Simulation summary

Hf₈C₃N₃S₂ (P3̄m1)
functional: r²SCAN
unscreened plasma energy of free electrons: 3.11 eV
least unscreened plasma energy over polarisations: 2.57 eV
lowest plasmon: 22.03 eV
plasmonic quality −ε1/ε2 at 633 nm: 0.36
sunlight absorbed by an opaque piece: 40 %
daylight through a 10 nm film: 27 %

AuRh₂Ta (Pmmn)
functional: r²SCAN
unscreened plasma energy of free electrons: 3.55 eV
least unscreened plasma energy over polarisations: 3.02 eV
lowest plasmon: 13.38 eV
sunlight absorbed by an opaque piece: 42 %
daylight through a 10 nm film: 16 %
width of hyperbolic range: 0.00 eV

RhMg₃Ca (P2₁/m)
functional: r²SCAN
unscreened plasma energy of free electrons: 4.38 eV
least unscreened plasma energy over polarisations: 3.87 eV
lowest plasmon: 8.87 eV
plasmonic quality −ε1/ε2 at 633 nm: 1.1
sunlight absorbed by an opaque piece: 28 %
daylight through a 10 nm film: 37 %

ZnAu₃Ca₂ (Pmm2)
functional: r²SCAN
unscreened plasma energy of free electrons: 5.71 eV
least unscreened plasma energy over polarisations: 4.84 eV
lowest plasmon: 8.94 eV
plasmonic quality −ε1/ε2 at 633 nm: 0.78
sunlight absorbed by an opaque piece: 33 %
daylight through a 10 nm film: 42 %

MnTcCeSi₂ (I4̄m2)
functional: r²SCAN
unscreened plasma energy of free electrons: 2.28 eV
lowest plasmon: 16.61 eV
sunlight absorbed by an opaque piece: 46 %
daylight through a 10 nm film: 24 %
width of hyperbolic range: 0.00 eV
mean interband ε2 from 800 to 2500 nm: 36

AuZr4S8 (F-43m)
functional: r²SCAN
unscreened plasma energy of free electrons: 2.22 eV
lowest plasmon: 0.73 eV
width of clear window above plasmon: 0.15 eV
sunlight absorbed by an opaque piece: 70 %
daylight through a 10 nm film: 38 %
mean interband ε2 from 800 to 2500 nm: 1.3

Sn₅Ga₂Au₄ (C2/m)
functional: r²SCAN
unscreened plasma energy of free electrons: 6.84 eV
least unscreened plasma energy over polarisations: 6.50 eV
lowest plasmon: 11.85 eV
plasmonic quality −ε1/ε2 at 633 nm: 1.4
sunlight absorbed by an opaque piece: 17 %
daylight through a 10 nm film: 17 %

Ir₆Pa₂B (Fm3̄m)
functional: r²SCAN
unscreened plasma energy of free electrons: 3.34 eV
lowest plasmon: 14.41 eV
sunlight absorbed by an opaque piece: 46 %
daylight through a 10 nm film: 19 %
mean interband ε2 from 800 to 2500 nm: 36

Zn₄CuCa (Pmma)
functional: r²SCAN
unscreened plasma energy of free electrons: 5.72 eV
least unscreened plasma energy over polarisations: 4.00 eV
lowest plasmon: 11.77 eV
plasmonic quality −ε1/ε2 at 633 nm: 0.74
sunlight absorbed by an opaque piece: 26 %
daylight through a 10 nm film: 25 %

Co₄CeB (P6/mmm)
functional: r²SCAN
unscreened plasma energy of free electrons: 2.97 eV
least unscreened plasma energy over polarisations: 2.39 eV
plasmonic quality −ε1/ε2 at 633 nm: 0.10
sunlight absorbed by an opaque piece: 39 %
daylight through a 10 nm film: 17 %
mean interband ε2 from 800 to 2500 nm: 45

Pt₈PdCa₃ (R3m)
functional: r²SCAN
unscreened plasma energy of free electrons: 4.09 eV
plasmonic quality −ε1/ε2 at 633 nm: 0.41
sunlight absorbed by an opaque piece: 34 %
daylight through a 10 nm film: 23 %
width of hyperbolic range: 0.00 eV
mean interband ε2 from 800 to 2500 nm: 53

La₆SrTe₈ (Fm3̄m)
functional: r2SCAN+rVV10
unscreened plasma energy of free electrons: 3.48 eV
lowest plasmon: 13.04 eV
sunlight absorbed by an opaque piece: 68 %
daylight through a 10 nm film: 80 %
mean interband ε2 from 800 to 2500 nm: 2.3

BiSn₂ (Fmmm)
functional: r2SCAN+rVV10
unscreened plasma energy of free electrons: 7.73 eV
least unscreened plasma energy over polarisations: 6.90 eV
lowest plasmon: 4.95 eV
width of clear window above plasmon: 0.00 eV
plasmonic quality −ε1/ε2 at 633 nm: 1.9
sunlight absorbed by an opaque piece: 13 %

Sn₂PdMgBa (P4/nmm)
functional: r²SCAN
unscreened plasma energy of free electrons: 4.16 eV
least unscreened plasma energy over polarisations: 2.97 eV
lowest plasmon: 11.18 eV
sunlight absorbed by an opaque piece: 45 %
daylight through a 10 nm film: 38 %
width of hyperbolic range: 0.00 eV

ZnNi₈Si₂ (C2/m)
functional: r²SCAN
unscreened plasma energy of free electrons: 4.20 eV
least unscreened plasma energy over polarisations: 3.95 eV
lowest plasmon: 18.54 eV
plasmonic quality −ε1/ε2 at 633 nm: 0.49
sunlight absorbed by an opaque piece: 36 %
daylight through a 10 nm film: 30 %

CaMn2C2 (I4/mmm)
functional: r²SCAN
unscreened plasma energy of free electrons: 3.51 eV
least unscreened plasma energy over polarisations: 1.24 eV
lowest plasmon: 7.79 eV
sunlight absorbed by an opaque piece: 56 %
daylight through a 10 nm film: 43 %
width of hyperbolic range: 0.00 eV

Hf4RhCu (P4/mmm)
functional: r²SCAN
unscreened plasma energy of free electrons: 3.83 eV
least unscreened plasma energy over polarisations: 2.78 eV
lowest plasmon: 16.37 eV
sunlight absorbed by an opaque piece: 42 %
daylight through a 10 nm film: 23 %
width of hyperbolic range: 0.00 eV

Sn₂PtCa (P2₁/m)
functional: r²SCAN
unscreened plasma energy of free electrons: 4.59 eV
least unscreened plasma energy over polarisations: 3.66 eV
lowest plasmon: 12.82 eV
sunlight absorbed by an opaque piece: 44 %
daylight through a 10 nm film: 30 %
width of hyperbolic range: 0.00 eV

GaZnNb (Amm2)
functional: r²SCAN
unscreened plasma energy of free electrons: 2.70 eV
least unscreened plasma energy over polarisations: 2.40 eV
lowest plasmon: 16.61 eV
sunlight absorbed by an opaque piece: 45 %
daylight through a 10 nm film: 18 %
width of hyperbolic range: 0.00 eV

Bi₄Pd₂Ni (C2/m)
functional: r²SCAN
unscreened plasma energy of free electrons: 5.54 eV
least unscreened plasma energy over polarisations: 4.82 eV
lowest plasmon: 15.01 eV
plasmonic quality −ε1/ε2 at 633 nm: 0.67
sunlight absorbed by an opaque piece: 27 %
daylight through a 10 nm film: 21 %

Mg₄LaCa (Imm2)
functional: r²SCAN
unscreened plasma energy of free electrons: 3.29 eV
least unscreened plasma energy over polarisations: 2.78 eV
lowest plasmon: 10.03 eV
plasmonic quality −ε1/ε2 at 633 nm: 1.1
sunlight absorbed by an opaque piece: 31 %
daylight through a 10 nm film: 41 %

GdPdPtIn (P63mc)
functional: r²SCAN
unscreened plasma energy of free electrons: 4.78 eV
least unscreened plasma energy over polarisations: 4.10 eV
lowest plasmon: 12.00 eV
plasmonic quality −ε1/ε2 at 633 nm: 0.40
sunlight absorbed by an opaque piece: 39 %
daylight through a 10 nm film: 42 %

Ti2Ni3Rh3 (Pmmm)
functional: r²SCAN
unscreened plasma energy of free electrons: 4.04 eV
least unscreened plasma energy over polarisations: 3.42 eV
lowest plasmon: 10.40 eV
sunlight absorbed by an opaque piece: 37 %
daylight through a 10 nm film: 7 %
width of hyperbolic range: 0.00 eV

AuNiSi₂ (P3̄m1)
functional: r²SCAN
unscreened plasma energy of free electrons: 6.20 eV
least unscreened plasma energy over polarisations: 4.26 eV
lowest plasmon: 18.45 eV
plasmonic quality −ε1/ε2 at 633 nm: 0.24
sunlight absorbed by an opaque piece: 38 %
daylight through a 10 nm film: 31 %

TaZrYN₃ (P2₁/m)
functional: r²SCAN
unscreened plasma energy of free electrons: 2.82 eV
least unscreened plasma energy over polarisations: 2.24 eV
lowest plasmon: 14.36 eV
sunlight absorbed by an opaque piece: 60 %
daylight through a 10 nm film: 47 %
width of hyperbolic range: 0.00 eV

AlMn₃ (Fm3̄m)
functional: r²SCAN
unscreened plasma energy of free electrons: 4.40 eV
lowest plasmon: 15.20 eV
sunlight absorbed by an opaque piece: 50 %
daylight through a 10 nm film: 42 %
mean interband ε2 from 800 to 2500 nm: 22

AlGa₄Ag (C2/c)
functional: r²SCAN
unscreened plasma energy of free electrons: 7.33 eV
least unscreened plasma energy over polarisations: 6.52 eV
lowest plasmon: 13.55 eV
plasmonic quality −ε1/ε2 at 633 nm: 1.3
sunlight absorbed by an opaque piece: 15 %
daylight through a 10 nm film: 11 %

PdNiY₃ (C2/m)
functional: r²SCAN
unscreened plasma energy of free electrons: 2.45 eV
least unscreened plasma energy over polarisations: 1.98 eV
lowest plasmon: 11.84 eV
plasmonic quality −ε1/ε2 at 633 nm: 0.20
sunlight absorbed by an opaque piece: 40 %
daylight through a 10 nm film: 28 %

CaY2Cu9 (R-3m)
functional: r²SCAN
unscreened plasma energy of free electrons: 4.06 eV
lowest plasmon: 12.05 eV
plasmonic quality −ε1/ε2 at 633 nm: 0.83
sunlight absorbed by an opaque piece: 30 %
daylight through a 10 nm film: 33 %
width of hyperbolic range: 0.00 eV

epsilon-Ti₂N
functional: r²SCAN
unscreened plasma energy of free electrons: 3.95 eV
least unscreened plasma energy over polarisations: 3.14 eV
lowest plasmon: 9.32 eV
sunlight absorbed by an opaque piece: 47 %
daylight through a 10 nm film: 23 %
width of hyperbolic range: 0.00 eV

Zn₂Ni₃Hf₂ (R3̄m)
functional: r²SCAN
unscreened plasma energy of free electrons: 3.21 eV
least unscreened plasma energy over polarisations: 2.91 eV
lowest plasmon: 12.77 eV
sunlight absorbed by an opaque piece: 46 %
daylight through a 10 nm film: 28 %
width of hyperbolic range: 0.00 eV

BaAuZn2Sn (I4mm)
functional: r²SCAN
unscreened plasma energy of free electrons: 4.85 eV
least unscreened plasma energy over polarisations: 4.75 eV
lowest plasmon: 10.77 eV
plasmonic quality −ε1/ε2 at 633 nm: 0.00
sunlight absorbed by an opaque piece: 42 %
daylight through a 10 nm film: 22 %